DFT results

Calculations on monoclinic GaAlSSe₂ (space group Cc) with PBEsol+D3(BJ) yield a hole mass (harmonic mean over directions) of 0.574 m_e.
Calculations on monoclinic ordered Si₀.₅Ge₀.₅N₂ (space group P2₁/c) with HSE06 yield a volume of 7.8 Å³ per atom.
Calculations on a (110) slab of tetragonal Ti₅Pd₃ (space group P4/mmm) (8.2 Å film) with vdW-DF2 yield a work function of 3.74 eV.
With PET-MAD-S 1.6 (machine-learned potential), we obtain for monoclinic ordered PbSe₀.₃₇₅S₀.₆₂₅ (space group P2/m) a bulk modulus of 53 GPa.
With PBEsol, we obtain for a neutral Al vacancy (VAl) (site 1 of 3) in tetragonal CoPtNi₃Al₃ (space group P4mm) (32-atom cell) a density of states within about 0.4 eV of the Fermi level of 0.715 states/eV per atom.
Calculations on a Zn-for-Al substitution (ZnAl) (site 2 of 2) in monoclinic Hf₄Nb₂Al₃C₃ (space group C2/c) (1 in 6) with PET-OMAD-S (machine-learned potential) yield a substitution energy of 0.52 eV.
Calculations on a Bi-for-Nb substitution (BiNb) in rhombohedral Hf₃NbN₄ (space group R3̄m) (1 in 4) with LDA yield a density of states within about 0.4 eV of the Fermi level of 0.330 states/eV per atom.
Calculations on orthorhombic CsPb₂Cl₅ (space group Immm) with PBEsol yield a hole mass (harmonic mean over directions) of 1.688 m_e, a shear modulus (Hill average) of 10.26 GPa, a Young's modulus (Hill average) of 27.06 GPa, a Poisson's ratio (Hill average) of 0.319 and a longitudinal speed of sound in a polycrystal of 2.785 km/s.
Calculations on monoclinic ordered Rb₀.₅K₀.₅N₂ (space group C2/m) with HSE06 yield a density of states within about 0.2 eV of the Fermi level of 0.462 states/eV per atom.
With r2SCAN, we obtain for hexagonal Mg₃Y₃AgZn₂ (space group P6̄2m) a formation energy of -0.33 eV per atom.
With PBEsol, we obtain for a (100) slab of tetragonal PrCo₂Si₂ (space group I4/mmm) (5.8 Å film) a surface energy of 2.10 J/m².
Calculations on a sheet of CaMgP2Se6 (space group R3) (3 layers) with vdW-DF-cx yield an ionization energy of 6.21 eV.